amorphous In-Ga oxide (In:Ga = 1:5), O atom (bonded to 2 Ga; to 3 Ga without the defect; 1.68 Å from the defect) at an O vacancy with two H 4.2 and 7.2 Å away (charge +2; as one H on metal and a hydroxyl; the missing O was bonded to 3 Ga; the metals nearest to the vacant site are Ga at 1.9 Å, Ga at 2.2 Å, Ga at 2.3 Å, Ga at 3.0 Å and Ga at 3.0 Å) | DFT-r2SCAN (remark: such values missed their lab check; a learned potential made the glass) | ¹⁷O NMR quadrupolar coupling parameter C_Q 5.92 MHz | quadrupole asymmetry parameter η 0.84
wurtzite GaN (space group P63mc), P on N's site next to P on N's site, charge +1, spin 1/2, about Cs symmetry, nucleus: N with 4 Ga at 1.92 to 1.96 Å, 3.3 Å from the atom with the most spin, mean of 2 alike | PBEsol on HSE06 geometries (remark: this charge is never the stable one) | ¹⁴N Fermi contact hyperfine constant 6.62 MHz | ¹⁴N dipolar HFCC A_dip (A∥ = A_iso + 2A_dip) 3.02 MHz | e²Qq/h (¹⁴N) 0.22 MHz | Voronoi spin population of the atom 0.060 electrons